[PBEsol] MnY₆As₂ [P6̄2m]: B_0 = 62 GPa
[SevenNet-0 (machine-learned potential)] CdK₂Cs₂P₂ [R3̄m]: B_0 = 12 GPa
[MACE-MPA-0 (machine-learned potential)] MnWTa₂ [P4/mmm]: B_0 = 292 GPa
[SevenNet-l3i5 (machine-learned potential)] CoRuMgGe [F4̄3m]: B_0 = 182 GPa
[AM05] TiSiC₂ [P4̄m2]: B_0 = 190 GPa
[PET-OMat-S (machine-learned potential)] CuAu₂Ag₄ [Immm]: B_0 = 105 GPa
[PBEsol] Al₃Cu₂PtZr₃ [P6̄2m]: B_0 = 143 GPa
[PBEsol] In₂AgAu₈ [Immm]: B_0 = 134 GPa
[PET-MAD-S 1.6 (machine-learned potential)] Sr₄Ba₄Si₃Ge [P4̄3m]: B_0 = 28 GPa
[AM05] K₄I₃Cl [Pm3̄m]: B_0 = 11 GPa
[PBEsol] Pb2CdS3 [Immm]: B_0 = 65 GPa
[PBEsol] FeNb₂ [I4/mmm]: B_0 = 200 GPa
[PBEsol] Fe₂Mg [P6₃/mmc]: B_0 = 51 GPa
[PBEsol] Ni₅Pt₆P [Immm]: B_0 = 245 GPa
[MACE-MPA-0 (machine-learned potential)] Cu₁₅Ni₄Rh [P4/mmm]: B_0 = 142 GPa
[PET-OMat-S (machine-learned potential)] NiCu₃Zn₂Se₈ [Imm2]: B_0 = 75 GPa